DFT results

DFT-LDA predicts that SrN2 (strontium nitride) (space group I4/mmm) has a N(E) within ~0.2 eV of EF of 0.485 states/eV per atom and an average electron speed at the Fermi level of 5.389 10⁵ m/s. PET-OMat-S (machine-learned potential) gives C substituting for N (site 1 of 4) in Ga3AlN4 (space group P3m1) (1 in 16) a ΔE_sub of 3.9 eV. GGA-PBEsol predicts that Ti2NbN3 (titanium niobium nitride) (space group I4/mmm) has a N(E) within ~0.4 eV of EF of 0.432 states/eV per atom. GGA-PBEsol predicts that a (100)-oriented surface of O4 Si1 Sn1 (space group I-4) (film 8.0 angstroms in thickness) has an electron affinity χ of 5.4 eV. rVV10 gives SrNi2As2 (space group I4/mmm) (remark: doubtful: it includes the strain energy of another functional's geometry) an E_f of -0.6 eV/atom. PET-OMat-S (machine-learned potential) gives Bi2 Ga1 Sb1 Te6 (space group Cm) (remark: doubtful: it includes the strain energy of another functional's geometry) an E_f of -0.2 eV/atom. GGA-PBEsol predicts that In3AlAs4 (indium aluminum arsenide) (space group Pm) has a mean atomic volume of 27 Å^3/atom. GGA-PBE gives the (100) surface of PbSiGe2 (space group Pmn21) (8.4 Å film) a surface energy of 0.7 J/m². HSE06@PBE gives a two-dimensional crystal of Ge1 Se2 Sn1 (space group P2_1/m) (2L) an ionization energy of 4.9 eV. r²SCAN predicts that InGaTe2 (space group R-3m) has a N(E) within ~0.4 eV of EF of 0.399 states/eV per atom. GGA-PBEsol gives a vanadium substitutional on Ti in tausonite (SrTiO3) (substituted fraction x = 1/8) a lattice parameter a of 3.886 Å, an average nearest-neighbor distance at the 6-coordinate dopant site of 1.908 Å and a relative change in volume per atom of -0.735 %. r²SCAN gives a neutral Si vacancy (next to 2 Ge, 3 Si and 5 W) in W2GeSi3 (space group Cmmm) (24-atom cell) a N(E) within ~0.4 eV of EF of 0.311 states/eV per atom. GGA-PBE gives cubic double perovskite Ba2CaMoO6 an E_f of -2.7 eV/atom. vdW-DF gives a (100)-oriented surface of t-ZrO2 (film 5.4 angstroms in thickness) an ionization energy of 5.1 eV. PET-OMat-S (machine-learned potential) predicts that a Mg substitutional on Al in AlF3 (aluminum fluoride) (space group Pm-3m) (substituted fraction x = 1/8) has a ΔE_sub of 3.3 eV. DFT-LDA gives intermetallic Ti4Fe5CoGa2 (space group Amm2) a N(E) within ~0.4 eV of EF of 0.947 states/eV per atom, a spin polarization P close to the Fermi level of -3.72 % and a maximum spin magnetic moment on a single atom of 1.521 Bohr magnetons. GGA-PBEsol gives a (001)-oriented surface of rock salt LaS (space group Fm-3m) (film 5.8 angstroms in thickness) a N(E) within ~0.2 eV of EF of 0.437 states/eV per atom. HSE06@PBE predicts that a neutral vacant Te site (next to 2 Bi and 1 In) in a sheet of Bi2 In1 Sb1 Te6 (supercell size: 20 atoms) (remark: doubtful) has an electron affinity χ of 4.5 eV. GGA-PBEsol gives a (010)-oriented surface of M'-YTaO4 (film 10.8 angstroms in thickness) an electron affinity χ of 3.5 eV. GGA-PBEsol gives MgTiO3 (magnesium titanium oxide) (space group C2/m) an E_f of -3.0 eV/atom. In the lab, MgTiO3 (R-3) shows a formation enthalpy of -1572.6 kJ/mol (298.15 K, solution calorimetry). MACE-MPA-0 (machine-learned potential) predicts that La3YAl4O12 (space group Im-3m) has a highest Γ-point phonon frequency of the simulation cell of 715.0 cm^-1. GGA-PBE gives CdInGaO4 (cadmium indium gallium oxide) (space group Imma) a mean nearest-neighbour (NN) distance of gallium for a coordination number of 6 of 2.057 Å. GGA-PBE gives a (010)-oriented surface of C1 Ge4 Pb1 Si3 Sn1 (space group Cm) (film 3.9 angstroms in thickness) an electron affinity χ of 4.3 eV. AM05 gives a (100)-oriented surface of epsilon-Ag3Sn (space group Pmmn) (film 4.8 angstroms in thickness) (remark: doubtful: it includes the strain energy of another functional's geometry) a surface energy of 0.8 J/m². GGA-PBE predicts that a (11-20)-oriented surface of MgZnO2 (magnesium zinc oxide) (space group P3m1) (film 4.9 angstroms in thickness) has an ionization energy of 5.7 eV. GGA-PBEsol predicts that an In substitutional on Sn (site 1 of 2) in Ge1 O8 Si1 Sn2 (space group Imm2) (substituted fraction x = 1/8) has a ΔE_sub of 2.3 eV. PET-OMAD-S (machine-learned potential) predicts that In3AlGa4As8 (space group Pm) has an E_f of -0.3 eV/atom. HSE06@PBE predicts that a (100)-oriented surface of Ge1 Si4 Sn1 (space group Imm2) (6.0 Å film with H-terminated surfaces) has an electron affinity χ of 3.1 eV. GGA-PBEsol predicts that B2 ScCd has a lattice parameter a of 3.486 Å, a crystal density of 6.168 g cm⁻³, an average nearest-neighbour interatomic distance of 3.019 Å and a separation of the closest pair of atoms of 3.019 Å. In the lab, it shows a = 3.513 Å (CsCl type, 298 K). PET-OMat-S (machine-learned potential) predicts that Hg4 Se1 Te3 (space group Pmm2) has an incompressibility of 34 GPa. WC predicts that beta-ZrSi (space group Cmcm) (remark: doubtful: it includes the strain energy of another functional's geometry) has an E_f of -1.0 eV/atom. Experiment gives ZrSi (phase not stated) a formation enthalpy of -35.4 kcal/mol (298 K). optB88-vdW predicts that a (010)-oriented surface of SrHfRu4Si4 (strontium hafnium ruthenium silicide) (space group C2/m) (film 8.3 angstroms in thickness) has a N(E) within ~0.2 eV of EF of 0.697 states/eV per atom.